Task: estimate the r²SCAN result for Ge2Sc2STe4 (Cm).
Answer: calculated energy band gap 1.0 eV